First-principles data

According to hybrid DFT (HSE06), Cs2(OH)F (P21/m, no. 11) has a calculated direct band gap of 5.54 eV and a calculated band gap in the presence of spin-orbit coupling of 5.44 eV.